{"formula": "galenobismutite (PbBi₂S₄)", "xc": "r²SCAN+rVV10", "K_0 [GPa]": 34, "measured": "bulk modulus 51 GPa (galenobismutite, single crystal, third-order Birch-Murnaghan fit to 20.9 GPa, X-ray diffraction under pressure)"}